{"formula": "α-cristobalite SiO₂(101) slab terminated by 4.9 single Si–OH groups per nm² of surface", "case": "etch step (*O)2ZrF2 + HF(g) + H2O(g) → (*O)ZrF3···*OH + H2O(g) (HF adding across the Zr-O back bond, with H2O as the proton's relay; once the site has reacted with 1 HF; Zr in place of the reacting Si atom; the site also has a dative bond to *OH), 1.63 nm² cell", "xc": "r2SCAN+rVV10", "position of the slab's highest filled level prior to reaction, with the vacuum level set to zero [eV]": -8.29, "vacuum-aligned LUMO level of the starting slab [eV]": -2.11, "difference in outward supercell dipole between the transition state and the starting surface (TS minus surface) [e Å]": 0.13}
{"formula": "buckled-dimer p(2×2) phase of the pristine Si(100) surface", "case": "etch step XeF2(g) → 2 F (each on 1 Si) + Xe (near the surface, with no covalent bond to it) (XeF2 breaking its Xe-F bond), 1.18 nm² cell", "xc": "r2SCAN+rVV10", "remark": "its k-points omit Γ, so the gap may be too wide", "position of the slab's highest filled level prior to reaction, with the vacuum level set to zero [eV]": -5.35, "vacuum-aligned LUMO level of the starting slab [eV]": -4.90}